DFT results

crystal  system  functional  result
the intermediate in the aqueous cleavage of the Si-N bond of Si(NHSiH3)(OH)2-NHSiH3 (a cluster model of silicon nitride) by HF with HCl  3 further explicit waters, etchant at 1 mol/L, its parts already together, associative path; at this point: adduct  ωB97M-V/SMD//B3LYP-D4  Si-N Wiberg bond order (bond to the leaving group) 0.41; intrinsic atomic orbital charge on the central Si 1.84 e; intrinsic atomic orbital charge on the leaving N -0.94 e; Si-F Wiberg bond order (new bond) 0.49
SiF₃-NHSi(CH₃)₃ cluster (model for SiCN) at the second transition state of aqueous Si-N bond cleavage by acid hydrolysis with H₃O⁺  3 further explicit waters, etchant at 1 mol/L, associative path; at this point: H transfer  ωB97M-V/SMD//B3LYP-D4  Si-N Wiberg bond order (bond to the leaving group) 0.69; intrinsic atomic orbital charge on the central Si 2.01 e; intrinsic atomic orbital charge on the leaving N -1.08 e